Computed values

| compound | symmetry | case | functional | remark | result |
|---|---|---|---|---|---|
| TiSe2 | No. 166 | +2.4% equibiaxial strain in (0001), other strain components zero | r2SCAN+rVV10 | doubtful: the average over energy may be far from the value at the Fermi level itself, and can even change the other way | D(E) averaged from about 0.2 eV below to about 0.2 eV above EF 0.179 states/eV per atom |
| TiZr2C2 | No. 71 | ε_biax = +3% in the (001) plane | hybrid DFT (HSE06) | - | D(E) averaged from about 0.2 eV below to about 0.2 eV above EF 0.402 states/eV per atom; elastic strain energy 32.78 meV/atom; half-trace of the in-plane stress tensor (compression negative) 11.63 GPa |
| cubic VN | - | at p = 4 GPa | r2SCAN-L | - | D(E) averaged from about 0.2 eV below to about 0.2 eV above EF 0.849 states/eV per atom; average vF 4.214 10⁵ m/s |
| Cu6AlGe | No. 123 | - | hybrid DFT (HSE06) | - | D(E) averaged from about 0.2 eV below to about 0.2 eV above EF 0.191 states/eV per atom |
| HfTa2SiC4 | P3m1 | - | DFT (LDA) | - | D(E) averaged from about 0.2 eV below to about 0.2 eV above EF 0.205 states/eV per atom |
| Sn2Cd2SeTe3 | No. 65 | - | DFT-PBEsol | - | D(E) averaged from about 0.2 eV below to about 0.2 eV above EF 0.240 states/eV per atom |
| Au2CuIn4 | No. 12 | at p = 1 GPa | DFT (r2SCAN) | - | D(E) averaged from about 0.2 eV below to about 0.2 eV above EF 0.358 states/eV per atom |
| Mo2ReSSe5 | Cm | at 2 GPa | r2SCAN+D3(BJ) | - | D(E) averaged from about 0.2 eV below to about 0.2 eV above EF 0.465 states/eV per atom |
| ordered LaGe0.25Si0.75 | No. 25 | ε_biax = +1.5% in the (001) plane | hybrid DFT (HSE06) | - | D(E) averaged from about 0.2 eV below to about 0.2 eV above EF 0.664 states/eV per atom; elastic strain energy 5.766 meV/atom; half-trace of the in-plane stress tensor (compression negative) 2.378 GPa |
| MnPt4Co5 | P4/m | - | v2-sregTM | - | D(E) averaged from about 0.2 eV below to about 0.2 eV above EF 1.060 states/eV per atom; spin polarization around the Fermi energy -51.01 %; maximum site-projected spin moment 3.211 μ_B |
| PtPd2Au | No. 123 | ε_biax = +1% in the (001) plane | DFT-PBEsol | - | D(E) averaged from about 0.2 eV below to about 0.2 eV above EF 1.487 states/eV per atom; average vF 2.710 10⁵ m/s; half-trace of the in-plane stress tensor (compression negative) 1.467 GPa |
| V2TiSi2C5 | No. 156 | ε_biax = +1% in the (0001) plane | mBEEF | doubtful: the average over energy may be far from the value at the Fermi level itself, and can even change the other way | D(E) averaged from about 0.2 eV below to about 0.2 eV above EF 0.391 states/eV per atom |
| Ba2In7Sn | P-4m2 | -0.5% uniaxial strain along [110] | v2-sregTM | doubtful | D(E) averaged from about 0.2 eV below to about 0.2 eV above EF 0.292 states/eV per atom |
| 1T-VTe2 | P-3m1 | +0.5% uniaxial strain along [0001] | TM | - | D(E) averaged from about 0.2 eV below to about 0.2 eV above EF 0.752 states/eV per atom; average vF 2.329 10⁵ m/s; spin polarization around the Fermi energy 51.13 %; maximum site-projected spin moment 1.185 μ_B |
| Mg3Pd4Hg2 | P-3m1 | - | revTPSS | - | D(E) averaged from about 0.2 eV below to about 0.2 eV above EF 0.354 states/eV per atom |
| Ru2Ni3Al3Si2 | No. 38 | ε_biax = +2% in the (001) plane | hybrid DFT (HSE06) | - | D(E) averaged from about 0.2 eV below to about 0.2 eV above EF 0.193 states/eV per atom; elastic strain energy 11.69 meV/atom; half-trace of the in-plane stress tensor (compression negative) 7.521 GPa |